DFT results

## Pd3Sc2Zr (space group P4/mmm)
r2SCAN+SOC results
N(E) within ~0.2 eV of EF: 0.839 states/eV per atom

## Ba2InOSr (space group P4/mmm)
MS-PBEl results
N(E) within ~0.2 eV of EF: 0.747 states/eV per atom

## Ba2IrO4 (space group I4/mmm)
optB88-vdW results
N(E) within ~0.2 eV of EF: 0.565 states/eV per atom

## Al5LaY4 (space group P4/mmm)
HSE06 results
N(E) within ~0.2 eV of EF: 0.285 states/eV per atom

## Ge2LaPdZn (space group I-4m2)
PBEsol results
N(E) within ~0.2 eV of EF: 0.249 states/eV per atom
Hill shear modulus: 47.21 GPa
aggregate Young's modulus Y (VRH): 123.1 GPa
c11: 171.8 GPa
c12: 56.99 GPa
c13: 78.92 GPa

## Pt3Au2 (space group P-3m1), +3% biaxial strain in the (11-20) plane
r2SCAN+rVV10 results
N(E) within ~0.2 eV of EF: 0.853 states/eV per atom

## CuNi4Zr (space group F-43m)
HSE06 results
N(E) within ~0.2 eV of EF: 0.383 states/eV per atom

## Cu3Sn2 (space group C2/m)
PBEsol results
N(E) within ~0.2 eV of EF: 0.305 states/eV per atom
ħω_p (directional average): 7.666 eV
⟨ρλ⟩ (orientational average): 9.605 10⁻¹⁶ Ω m²

## MoNbNiTa (space group F-43m)
MS2 results
N(E) within ~0.2 eV of EF: 1.131 states/eV per atom
mean Fermi velocity ⟨vF⟩: 3.147 10⁵ m/s

## MoTi2 (space group Fmmm), cell parameters taken from V2Mo
r²SCAN results
N(E) within ~0.2 eV of EF: 1.326 states/eV per atom
mean Fermi velocity ⟨vF⟩: 3.285 10⁵ m/s
ħω_p (directional average): 6.214 eV
⟨ρλ⟩ (orientational average): 5.609 10⁻¹⁶ Ω m²

## LaTaNbCu2 (space group I-4m2), on the lattice of LaTaNbIr2
M11-L results
N(E) within ~0.2 eV of EF: 1.339 states/eV per atom

## S3Se2TeTi3 (space group R3), uniaxially strained by +1.2% along [0001]
AM05 results
N(E) within ~0.2 eV of EF: 0.341 states/eV per atom

## GaInN2Sc4 (space group P-6m2)
PBEsol results
N(E) within ~0.2 eV of EF: 0.524 states/eV per atom
Hill shear modulus: 76.50 GPa
aggregate Young's modulus Y (VRH): 187.1 GPa
c11: 223.4 GPa
c12: 64.51 GPa
c13: 54.36 GPa

## CaPd2Sn (space group R-3m), under uniaxial strain of +4.5% in the [1-100] direction, other dimensions fixed
r²SCAN results
N(E) within ~0.2 eV of EF: 0.485 states/eV per atom
mean Fermi velocity ⟨vF⟩: 7.310 10⁵ m/s
strain energy: 18.96 meV per atom
uniaxial stress σ (positive in tension): 6.009 GPa

## PbSi9 (space group Imm2)
AM05 results
N(E) within ~0.2 eV of EF: 0.064 states/eV per atom

## AgHfPdSn (space group F-43m), cell parameters taken from HfPdAgAl
PBEsol results
N(E) within ~0.2 eV of EF: 0.324 states/eV per atom
mean Fermi velocity ⟨vF⟩: 7.129 10⁵ m/s

## δ-tungsten mononitride, (10-10) in-plane biaxial strain of -1%
PBEsol results
N(E) within ~0.2 eV of EF: 0.480 states/eV per atom
mean Fermi velocity ⟨vF⟩: 7.453 10⁵ m/s
strain energy: 5.389 meV per atom
half-trace of the in-plane stress tensor (compression negative): -8.811 GPa

## HfMnPt2 (space group I4/mmm)
PBEsol+SOC results
N(E) within ~0.2 eV of EF: 0.708 states/eV per atom
highest spin magnetic moment among all atomic sites: 3.445 μ_B
maximum absolute local orbital moment: 0.024 μ_B

## tetragonal Bi2Pd
HSE06 results
N(E) within ~0.2 eV of EF: 0.338 states/eV per atom
mean Fermi velocity ⟨vF⟩: 10.74 10⁵ m/s

## Al2N5Sb3 (space group I-4m2)
SCAN results
N(E) within ~0.2 eV of EF: 0.233 states/eV per atom

## GaMnSi (space group I4/mmm), (001) in-plane biaxial strain of +1%
SG4 results
N(E) within ~0.2 eV of EF: 0.641 states/eV per atom
strain energy: 2.211 meV per atom
half-trace of the in-plane stress tensor (compression negative): 2.907 GPa

## IrMo3Zr2 (space group R-3m)
r²SCAN results
N(E) within ~0.2 eV of EF: 0.720 states/eV per atom

## AgAl4Cu2Ir (space group Cmm2), cell parameters taken from IrCoCu2Al4
r²SCAN results
N(E) within ~0.2 eV of EF: 0.266 states/eV per atom

## Ba2NiCuAs2 (space group P-6m2), on the lattice of Ba2NiAuAs2
r2SCAN+rVV10 results
N(E) within ~0.2 eV of EF: 0.502 states/eV per atom
spin polarisation of the electronic states near the Fermi level: -43.08 %
highest spin magnetic moment among all atomic sites: 0.271 μ_B